Relaxed structures from a DFT study of these cases:
- the reaction Cu(CO)* + CO(g) → Cu(CO)2* at a top Cu atom (originally bonded to 3 Cl) on CuCl(110)
- the reaction Cu(CO)2* + Cl* → Cu vacancy + CuCl(CO)2(g) at a top Cu atom (originally bonded to 3 Cl) on CuCl(110)
- the reaction Cu* + Cl* → Cu vacancy + CuCl(g) at a top Cu atom (originally bonded to 3 Cl) on CuCl(110)
- the reaction Cu* + Cl* + 2 CO(g) → Cu vacancy + CuCl(CO)2(g) at a top Cu atom (originally bonded to 3 Cl) on CuCl(110)
- the etch reaction CuCl(s) + 2 CO(g) → CuCl(CO)2(g) of bulk CuCl (F-43m)
- a top Cu atom (originally bonded to 3 Cl) carrying 1 CO on CuCl(110)
- a top Cu atom (originally bonded to 3 Cl) carrying 2 CO on CuCl(110)

They can include metastable forms and reference structures, such as a clean host or a free molecule. Learned potentials proposed many of the starting structures, and made any amorphous part.

A slab (C2Cl40Cu40O2), relaxed in r2SCAN+rVV10 with the first 32 atoms held:
84
Lattice="13.0353 0 0 -4.3451 12.2898 0 0 0 27.5" pbc="T T F"
Cl 12.092 0.632 6
Cl 7.573 3.756 6.148
Cl -0.889 9.803 6.06
Cl 0.627 3.82 6.333
Cl 3.107 6.953 6.313
Cl 5.099 0.715 6.448
Cl 9.608 7.147 6.45
Cl 5.309 10.296 6.463
Cu 8.016 5.711 7.099
Cu 1.366 5.764 7.077
Cu 10.294 0.225 7.222
Cu 11.758 2.483 7.181
Cu 5.871 2.699 7.224
Cu 3.611 8.974 7.188
Cu -2.691 9.455 7.328
Cu -1.094 11.67 7.266
Cu 2.145 3.43 7.918
Cu 6.045 8.844 7.964
Cu 6.531 0.424 8.143
Cu -1.965 7.074 8.071
Cl 1.945 0.923 8.221
Cl 4.275 4.064 8.2
Cu 4.342 6.754 8.201
Cu 12.612 0.35 8.257
Cu 8.169 3.28 8.26
Cl 10.572 4.003 8.264
Cu -0.366 9.421 8.283
Cl 8.449 10.142 8.255
Cl 1.986 10.181 8.281
Cl 8.697 0.835 8.622
Cl 6.624 6.789 8.587
Cl 0.17 7.002 8.607
Cu 11.873 2.814 9.687
Cu 3.236 8.992 9.749
Cu 5.323 2.932 9.841
Cu -3.178 9.303 9.826
Cu -1.273 12.197 9.894
Cl 1.007 3.703 10.07
Cl 9.832 6.941 10.146
Cl 5.407 9.909 10.138
Cl 5.346 0.68 10.214
Cl 7.494 3.823 10.331
Cl 3.29 6.792 10.29
Cl 11.881 0.643 10.371
Cl -1.06 9.965 10.393
Cu 1.173 5.876 10.745
Cu 7.79 6.117 10.738
Cu 5.321 12.116 10.689
Cl 11.004 3.872 11.808
Cl 8.593 9.814 11.928
Cl 2.263 9.946 11.866
Cl 2.198 0.771 11.997
Cl 4.341 3.594 11.96
Cu 2.076 3.49 12.171
Cu 8.833 4.164 12.235
Cu 10.576 6.273 12.213
Cl -0.168 7.035 12.197
Cu 6.168 9.382 12.196
Cu -4.158 12.093 12.221
Cu 5.988 0.176 12.286
Cl 8.497 0.897 12.306
Cl 6.337 6.945 12.29
Cu 3.672 5.615 12.449
Cu 0.17 9.673 12.555
Cu 8.271 6.483 13.232
Cu 5.422 11.602 13.21
Cu 1.317 5.671 13.312
Cu 9.869 8.565 13.261
Cu 3.815 9.229 13.263
Cu -0.614 12.04 13.315
Cu 11.557 2.812 13.825
Cl 11.804 0.528 13.852
Cl 0.723 3.62 14.022
Cl 3.047 7.058 13.994
Cl -1.439 9.947 14.034
Cl 7.582 3.961 14.053
Cl 5.549 0.374 14.414
Cl 5.633 9.743 14.416
Cl 10.077 6.684 14.47
Cu 9.096 2.389 14.561
C 10.661 3.391 15.352
C 8.728 0.971 15.701
O 10.785 3.887 16.378
O 8.517 0.183 16.481

A slab (C2Cl40Cu40O2), relaxed in r2SCAN+rVV10 with the first 32 atoms held:
84
Lattice="13.0353 0 0 -4.3451 12.2898 0 0 0 27.5" pbc="T T F"
Cl 12.092 0.632 6
Cl 7.573 3.756 6.148
Cl -0.889 9.803 6.06
Cl 0.627 3.82 6.333
Cl 3.107 6.953 6.313
Cl 5.099 0.715 6.448
Cl 9.608 7.147 6.45
Cl 5.309 10.296 6.463
Cu 8.016 5.711 7.099
Cu 1.366 5.764 7.077
Cu 10.294 0.225 7.222
Cu 11.758 2.483 7.181
Cu 5.871 2.699 7.224
Cu 3.611 8.974 7.188
Cu -2.691 9.455 7.328
Cu -1.094 11.67 7.266
Cu 2.145 3.43 7.918
Cu 6.045 8.844 7.964
Cu 6.531 0.424 8.143
Cu -1.965 7.074 8.071
Cl 1.945 0.923 8.221
Cl 4.275 4.064 8.2
Cu 4.342 6.754 8.201
Cu 12.612 0.35 8.257
Cu 8.169 3.28 8.26
Cl 10.572 4.003 8.264
Cu -0.366 9.421 8.283
Cl 8.449 10.142 8.255
Cl 1.986 10.181 8.281
Cl 8.697 0.835 8.622
Cl 6.624 6.789 8.587
Cl 0.17 7.002 8.607
Cu 11.82 2.812 9.723
Cu 3.296 9.016 9.722
Cu 5.411 2.955 9.815
Cu -1.263 12.142 9.849
Cu -3.217 9.333 9.863
Cl 0.991 3.727 10.05
Cl 5.432 9.917 10.13
Cl 5.308 0.693 10.196
Cl 9.857 6.969 10.171
Cl 3.275 6.816 10.279
Cl 11.852 0.639 10.376
Cl 7.557 3.8 10.356
Cl -1.053 9.933 10.395
Cu 1.139 5.915 10.7
Cu 5.282 12.116 10.722
Cu 7.849 6.067 10.758
Cl 2.19 0.796 11.915
Cl 11.038 3.876 11.894
Cl 2.276 9.916 11.893
Cl 4.44 3.649 11.959
Cu 2.177 3.672 12.038
Cl 8.645 9.959 11.966
Cu 10.54 6.251 12.246
Cl -0.15 7.041 12.226
Cl 6.35 7.003 12.213
Cu 6.274 9.466 12.187
Cu 1.737 12.227 12.195
Cl 8.393 0.831 12.306
Cu 8.874 4.039 12.325
Cu 0.115 0.199 12.44
Cu 3.9 5.743 12.397
Cu 0.157 9.554 12.515
Cu 3.933 9.32 13.249
Cu 5.335 11.582 13.239
Cu -0.697 11.913 13.165
Cu -0.713 2.542 13.281
Cu 1.502 5.818 13.251
Cu 8.22 6.415 13.256
Cu 9.782 8.568 13.257
Cl 11.639 0.581 14.023
Cl 1.022 3.741 14.017
Cl 3.209 7.135 13.995
Cl -1.4 9.93 14.047
Cl 7.505 4.113 14.051
Cl 5.424 0.493 14.273
Cl 5.749 9.749 14.44
Cl 10.043 6.736 14.48
Cu 6.172 2.534 15.232
C 4.67 3.54 15.603
O 3.774 4.191 15.821
C 7.523 1.82 16.286
O 8.404 1.366 16.828

A slab (C2Cl40Cu40O2), relaxed in r2SCAN+rVV10 with the first 32 atoms held:
84
Lattice="13.0353 0 0 -4.3451 12.2898 0 0 0 27.5" pbc="T T F"
Cl 12.092 0.632 6
Cl 7.573 3.756 6.148
Cl -0.889 9.803 6.06
Cl 0.627 3.82 6.333
Cl 3.107 6.953 6.313
Cl 5.099 0.715 6.448
Cl 9.608 7.147 6.45
Cl 5.309 10.296 6.463
Cu 8.016 5.711 7.099
Cu 1.366 5.764 7.077
Cu 10.294 0.225 7.222
Cu 11.758 2.483 7.181
Cu 5.871 2.699 7.224
Cu 3.611 8.974 7.188
Cu -2.691 9.455 7.328
Cu -1.094 11.67 7.266
Cu 2.145 3.43 7.918
Cu 6.045 8.844 7.964
Cu 6.531 0.424 8.143
Cu -1.965 7.074 8.071
Cl 1.945 0.923 8.221
Cl 4.275 4.064 8.2
Cu 4.342 6.754 8.201
Cu 12.612 0.35 8.257
Cu 8.169 3.28 8.26
Cl 10.572 4.003 8.264
Cu -0.366 9.421 8.283
Cl 8.449 10.142 8.255
Cl 1.986 10.181 8.281
Cl 8.697 0.835 8.622
Cl 6.624 6.789 8.587
Cl 0.17 7.002 8.607
Cu 11.81 2.82 9.724
Cu 3.299 9.049 9.74
Cu 5.533 3.031 9.786
Cu -1.241 12.138 9.826
Cu -3.226 9.283 9.856
Cl 0.994 3.743 10.046
Cl 5.453 9.885 10.142
Cl 5.305 0.744 10.191
Cl 9.836 6.948 10.192
Cl 3.247 6.837 10.267
Cl 11.875 0.651 10.373
Cl 7.636 3.767 10.389
Cl -1.055 9.935 10.398
Cu 1.091 5.957 10.689
Cu 5.311 12.076 10.688
Cu 7.891 5.987 10.917
Cl 2.252 0.732 11.95
Cl 4.458 3.699 11.947
Cl 11.077 3.899 11.881
Cl 2.263 9.967 11.901
Cl 8.649 9.994 11.927
Cu 2.213 3.809 11.984
Cu 6.177 0.067 12.144
Cu 6.3 9.436 12.209
Cl 8.472 0.859 12.262
Cu 10.273 6.261 12.322
Cl -0.2 7.025 12.253
Cl 6.35 6.978 12.261
Cu 0.134 0.168 12.383
Cu 3.987 5.847 12.357
Cu 0.133 9.434 12.462
Cu 9.014 3.779 12.578
Cu 1.546 5.907 13.224
Cu 3.938 9.38 13.238
Cu 5.372 11.59 13.223
Cu -0.541 11.941 13.172
Cu -0.672 2.559 13.254
Cu 9.91 8.796 13.287
Cu 7.969 5.909 13.475
Cl 11.688 0.6 13.992
Cl 1.063 3.79 13.979
Cl 3.224 7.191 13.993
Cl 7.507 3.812 14.135
Cl -1.282 9.969 14.108
Cl 5.64 0.373 14.326
Cl 9.781 6.909 14.432
Cl 5.759 9.771 14.442
Cu 3.956 1.861 14.708
C 4.435 3.592 15.157
C 2.406 1.039 15.295
O 4.624 4.622 15.575
O 1.48 0.552 15.722

A slab (C2Cl40Cu40O2), relaxed in r2SCAN+rVV10 with the first 32 atoms held:
84
Lattice="13.0353 0 0 -4.3451 12.2898 0 0 0 27.5" pbc="T T F"
Cl 12.092 0.632 6
Cl 7.573 3.756 6.148
Cl -0.889 9.803 6.06
Cl 0.627 3.82 6.333
Cl 3.107 6.953 6.313
Cl 5.099 0.715 6.448
Cl 9.608 7.147 6.45
Cl 5.309 10.296 6.463
Cu 8.016 5.711 7.099
Cu 1.366 5.764 7.077
Cu 10.294 0.225 7.222
Cu 11.758 2.483 7.181
Cu 5.871 2.699 7.224
Cu 3.611 8.974 7.188
Cu -2.691 9.455 7.328
Cu -1.094 11.67 7.266
Cu 2.145 3.43 7.918
Cu 6.045 8.844 7.964
Cu 6.531 0.424 8.143
Cu -1.965 7.074 8.071
Cl 1.945 0.923 8.221
Cl 4.275 4.064 8.2
Cu 4.342 6.754 8.201
Cu 12.612 0.35 8.257
Cu 8.169 3.28 8.26
Cl 10.572 4.003 8.264
Cu -0.366 9.421 8.283
Cl 8.449 10.142 8.255
Cl 1.986 10.181 8.281
Cl 8.697 0.835 8.622
Cl 6.624 6.789 8.587
Cl 0.17 7.002 8.607
Cu 11.776 2.812 9.741
Cu 3.197 8.907 9.717
Cu 5.497 2.999 9.767
Cu -3.199 9.374 9.874
Cu -1.277 12.143 9.854
Cl 0.987 3.73 10.023
Cl 5.434 9.849 10.13
Cl 5.312 0.773 10.193
Cl 9.819 6.989 10.163
Cl 3.325 6.758 10.317
Cl 11.916 0.65 10.387
Cl 7.563 3.847 10.361
Cl -1.035 9.949 10.399
Cu 1.19 5.959 10.66
Cu 5.367 12.029 10.681
Cu 7.813 6.112 10.776
Cl 2.266 10.012 11.761
Cl 11.043 3.868 11.936
Cl 2.353 0.76 12.019
Cu 1.897 3.551 12.047
Cl 4.308 3.86 11.988
Cl 8.674 10.014 11.968
Cu 6.091 0.214 12.192
Cl 8.522 0.958 12.167
Cu 10.455 6.261 12.218
Cl -0.179 7.005 12.17
Cu 6.325 9.614 12.197
Cu 8.878 3.43 12.318
Cu 0.233 0.28 12.44
Cl 6.448 7.008 12.354
Cu 0.212 9.461 12.499
Cu 3.929 9.651 13.148
Cu -0.447 2.684 13.209
Cu 1.492 5.842 13.218
Cu 5.477 11.779 13.235
Cu 8.17 5.713 13.27
Cu 4.584 5.899 13.312
Cu 9.942 8.722 13.261
Cu -0.471 11.905 13.269
Cl 3.002 7.393 13.87
Cl 11.746 0.734 13.986
Cl 7.49 3.691 14.09
Cl -1.283 9.893 14.086
Cu 5.142 3.626 14.174
Cl 1.238 3.824 14.175
Cl 9.848 6.775 14.338
Cl 5.753 0.151 14.351
Cl 5.704 9.873 14.411
C 5.1 5.429 15.076
C 4.242 2.532 15.346
O 3.636 2.009 16.144
O 5.312 5.853 16.118
